PBEsol gives VMo3C2 (space group Pc) a smallest first-neighbour distance of molybdenum of 2.075 Å and a longest Mo bond length in the first coordination shell of 2.123 Å.

r²SCAN gives a sheet of Sn2ZrTe4Se2 an average nearest-neighbour interatomic distance of 2.815 Å, a height difference Δz between the highest and lowest atoms of 3.711 Å, a length of lattice vector a of 3.871 Å, a b lattice parameter of 21.43 Å and a mean Zr-site bond distance (CN = 6) of 2.845 Å.